| crystal | space group | method | result |
|---|---|---|---|
| SrCu3Ag2 | P6/mmm | r2SCAN meta-GGA | Vzz(Sr) 6.44 ×10²¹ V/m²; asymmetry parameter of the electric field gradient at Sr 0.00; modulus of the strontium nuclear quadrupole coupling e²Qq/h 47.5 MHz; highest nuclear quadrupole resonance frequency of strontium 7.92 MHz; Vzz(Cu) 4.58 ×10²¹ V/m²; asymmetry parameter of the electric field gradient at Cu 0.51 |
| C24H32CdN4O14S2 | P-1 | r²SCAN+rVV10 | Vzz(Cd) 9.62 ×10²¹ V/m²; asymmetry parameter of the electric field gradient at Cd 0.92; Vzz(S) -1.53 ×10²¹ V/m²; asymmetry parameter of the electric field gradient at S 0.22; modulus of the sulfur nuclear quadrupole coupling e²Qq/h 2.58 MHz; highest nuclear quadrupole resonance frequency of sulfur 1.30 MHz |
| LaYO2Se | P2_1/m | r2SCAN meta-GGA | Vzz(La) 5.90 ×10²¹ V/m²; asymmetry parameter of the electric field gradient at La 0.15; modulus of the lanthanum nuclear quadrupole coupling e²Qq/h 29.4 MHz; highest nuclear quadrupole resonance frequency of lanthanum 6.29 MHz; Vzz(Y) 5.32 ×10²¹ V/m²; asymmetry parameter of the electric field gradient at Y 0.94 |
| Rb3In(IO3)6 | P-1 | r2SCAN meta-GGA | Vzz(In) 3.44 ×10²¹ V/m²; asymmetry parameter of the electric field gradient at In 0.13; modulus of the indium nuclear quadrupole coupling e²Qq/h 64.3 MHz; highest nuclear quadrupole resonance frequency of indium 10.7 MHz |